DFT results

Task: estimate the DFT (LDA) result for hexagonal ordered In₀.₅Ga₀.₅Se (P6₃mc, hexagonal).
Answer: formation energy -0.50 eV/atom

Task: estimate the DFT (PBE) result for tetragonal O5 Pb2 Rh2 (P4/mmm, tetragonal).
Answer: DOS within ~0.2 eV of EF 0.796 states/eV per atom, spin polarization around the Fermi energy -26.39 % and highest spin magnetic moment among all atomic sites 0.758 Bohr magnetons

Q: What does DFT (LDA) give for tetragonal ordered Hg₀.₇₅Zn₀.₂₅Te (P4̄m2, tetragonal)?
A: The lowest optical phonon frequency at Γ (imaginary shown as negative) is 21.09 cm^-1.

Q: What does DFT (PBEsol) give for orthorhombic Ga1 In1 N3 Sc1 (Imm2, orthorhombic) (under biaxial strain of -1.2% in the (001) plane) (remark: without LO-TO splitting)?
A: The highest optical phonon frequency at Γ is 647 cm^-1.

Task: estimate the DFT (r2SCAN) result for CuPt-ordered InGaAs2 (R3m).
Answer: cell length a 4.165 Å, c lattice constant 20.47 Å, mass per unit volume 5.418 g/cc and mean nearest-neighbour distance 2.502 Å

Task: estimate the DFT (PBE) result for PtSiCSn (P3m1).
Answer: volume per atom 16.7 Å^3/atom

Task: estimate the DFT (r2SCAN) result for In4NAsSb2 (R3m).
Answer: DOS within ~0.2 eV of EF 0.176 states/eV per atom

Q: What does PBE+D3(BJ) give for trigonal Bi2 Mg2 Sr1 (P3̄m1, trigonal)?
A: The conduction-band effective mass is 0.04 m_e.